Simulation summary

With r2SCAN meta-GGA, we obtain for FrCuO2 (Cmcm) (remark: doubtful) a mh* (harmonic average over directions) of 3.425 m₀.
Calculations on rhombohedral ZnAg₂La (R-3m, #166) with r2SCAN meta-GGA yield a cell volume per atom of 23 Å^3/atom.
Calculations on Mg incorporated on the As sublattice (next to 3 Pd and 6 Y) in trigonal PdYAs (P31m, #157) (1 in 9) with PET-MAD-S 1.6 (machine-learned potential) yield a substitution energy of 3.3 eV.
With r2SCAN meta-GGA, we obtain for RbPb2Br5 (Fmmm) a cell length a of 11.99 angstrom, a unit cell dimension b of 11.99 angstrom and a lattice parameter c of 14.85 angstrom.
Calculations on hexagonal Pt₅Fe (P-62m, #189) with HSE06 hybrid DFT yield a total magnetic moment per atom of 1.0 μB/atom.
With r2SCAN meta-GGA, we obtain for As incorporated on the Mo sublattice in tetragonal MoSrO₄ (1 in 4) (remark: doubtful: two programs disagree under PBEsol) a substitution energy of 5.4 eV.
With SOGGA, we obtain for As incorporated on the Sn sublattice (site 3 of 3) in monoclinic Sn₈Cu₇Au (P2/m, #10) (1 in 16) a D(E) averaged from about 0.4 eV below to about 0.4 eV above EF of 0.342 states/eV per atom.
With r²SCAN+SOC, we obtain for the (100) surface of SrLa2Sn2 (P4/mbm) (13.5 Å film) a D(E) averaged from about 0.2 eV below to about 0.2 eV above EF of 0.645 states/eV per atom.
Calculations on Re incorporated on the Ni sublattice in L10 FeNi (6.25% Re) with r2SCAN meta-GGA (remark: doubtful) yield a cell length a of 2.517 angstrom, a lattice parameter c of 3.559 angstrom, an average distance from the impurity site to the 12 nearest atoms of 2.558 angstrom and a volume change per atom of 0.998 %.
Calculations on a neutral Ni-on-S antisite (site 2 of 4) in monoclinic NiZr₂S₄ (Cm, #8) (35-atom cell) with r²SCAN+rVV10 yield a calculated largest energy gap near the Fermi level of 0.235 eV and a calculated gap between the highest occupied and lowest unoccupied levels of 0.235 eV.
Calculations on tetragonal CdK₂GeS₄ (I-42m, #121) with DFT (PBEsol) yield a cell volume per atom of 24 Å^3/atom.
Calculations on Si incorporated on the Ge sublattice (site 1 of 2) in monoclinic HgAg₄Ge₂S₇ (Cc, #9) (1 in 4) with DD-r²SCANH yield a calculated largest energy gap near the Fermi level of 1.852 eV and a calculated gap between the highest occupied and lowest unoccupied levels of 1.852 eV.
With HSE06 hybrid DFT, we obtain for Zn substituting for Ga in LaPd2Ga (R-3m) (1 in 8) a D(E) averaged from about 0.4 eV below to about 0.4 eV above EF of 0.427 states/eV per atom.
Calculations on neutral interstitial C in tetragonal Pd₉Nb₂Sb (P4/mmm, #123) (24-atom cell, from the pure elements) with r²SCAN+SOC (remark: doubtful: it includes the strain energy of another functional's geometry) yield an E_f of 1.6 eV.
With HSE12s, we obtain for S substituting for N in Sc4Ge2N (I4/mmm) (1 in 5) a D(E) averaged from about 0.4 eV below to about 0.4 eV above EF of 0.561 states/eV per atom.
With HSE06 hybrid DFT, we obtain for neutral interstitial Li in trigonal TlRuTeO₆ (P312, #149) (27-atom cell) a net spin magnetic moment per cell of 4 μB and a largest local magnetic moment (spin contribution) of 1.157 μB.
Calculations on a neutral Y vacancy (site 2 of 2) in Y6Sb5Se (C2/m) (36-atom cell, from the pure elements) with DFT-LDA (remark: doubtful: it includes the strain energy of another functional's geometry) yield an E_f of 4.0 eV.
With DFT (PBEsol), we obtain for the (100) surface of InAl4Sb5 (I-4) (9.8 Å film) an E_vac − E_CBM of 4.2 eV.
Calculations on a neutral Na vacancy defect (site 2 of 4) in triclinic TiNa₄O₄ (P-1, #2) (36-atom cell, from the pure elements) with DFT (PBEsol) yield an E_f of 3.9 eV.
With vdW-DF2, we obtain for CrGaS3 (Cmc21) (remark: doubtful) a mh* (harmonic average over directions) of 2.276 m₀.
Calculations on monoclinic NbVO₄(001) (C2/m, #12) (18.7 Å film) with GAM yield a D(E) averaged from about 0.2 eV below to about 0.2 eV above EF of 0.588 states/eV per atom, a spin polarization around the Fermi energy of 100 % and a largest local magnetic moment (spin contribution) of 1.900 μB.
With DFT (PBEsol), we obtain for Zr incorporated on the vanadium sublattice in cubic Ir₃V (Pm-3m, #221) (12.5% Zr) a D(E) averaged from about 0.4 eV below to about 0.4 eV above EF of 0.609 states/eV per atom.
With DFT (PBEsol), we obtain for a neutral Hf vacancy defect in tetragonal Zn₂AgHf₂ (P4/mbm, #127) (30-atom cell, from the pure elements) an E_f of 2.9 eV.
With r²SCAN+D3(BJ), we obtain for Pb incorporated on the Ga sublattice (site 4 of 4) in hexagonal Ga₄SeS₃ (P-6m2, #187) (1 in 24) a cell length a of 3.655 angstrom, a lattice parameter c of 31.42 angstrom, an average distance from the impurity site to the 4 nearest atoms of 2.715 angstrom and a volume change per atom of 1.917 %.
With HSE06 hybrid DFT, we obtain for a (010) film of PdZn5 (about 12 Å thick) a D(E) averaged from about 0.2 eV below to about 0.2 eV above EF of 0.216 states/eV per atom.
Calculations on C incorporated on the N sublattice (next to 6 Sc) in cubic InSc₃N₄ (Pm-3m, #221) (6.25% C) with HSE06 hybrid DFT yield a calculated largest energy gap near the Fermi level of 1.366 eV and a calculated gap between the highest occupied and lowest unoccupied levels of 0.000 eV.
With HSE06+D3(BJ), we obtain for monoclinic ZrTiSeO₅ (Pm, #6) a total magnetic moment per atom of 0.0 μB/atom.
Calculations on monoclinic Ga₄SiO₈(001) (C2/m, #12) (22.6 Å film) with HSE06 hybrid DFT yield a surface energy per unit area of 1.5 J m-2.
With DFT (PBEsol), we obtain for Fe4Zn3 (I4/mmm) a D(E) averaged from about 0.2 eV below to about 0.2 eV above EF of 0.936 states/eV per atom, a spin polarization around the Fermi energy of 12.82 %, a polycrystalline shear modulus in the Voigt-Reuss-Hill approximation of 56.87 GPa, a VRH Young's modulus of 149.2 GPa, an elastic stiffness constant C11 of 156.2 GPa and an elastic stiffness constant C12 of 113.4 GPa.
Calculations on monoclinic V₂Ti₂C₃ (C2/m, #12) with SG4 (remark: doubtful: it includes the strain energy of another functional's geometry) yield a heat of formation of -0.8 eV per atom.
Calculations on trigonal GaBN₂ (P3m1, #156) with HSE06@PBE yield a calculated E_gap of 4.8 eV.
Calculations on Zr incorporated on the Nb sublattice in cubic AuRhNb₆ (Pm-3, #200) (1 in 24) with PET-OMat-S (machine-learned potential) yield a substitution energy of -0.1 eV.